Calculated properties

DFT-PBEsol predicts that tetragonal CoPtO₄ (cobalt platinum oxide) (No. 109) (spins ferromagnetic) (remark: doubtful) has a heat of formation of -0.80 eV/atom. MACE-MPA-0 (machine-learned potential) gives Cu4In3 (I4/mmm) a heat of formation of 0.08 eV/atom. DFT (r2SCAN) predicts that tetragonal ordered Cd₀.₆Zn₀.₄Se (No. 119) has a heat of formation of -0.78 eV/atom. AM05 gives monoclinic KAuCdTe₂ (potassium gold cadmium telluride) (No. 13) (remark: doubtful: it includes the strain energy of another functional's geometry) a heat of formation of -0.48 eV/atom.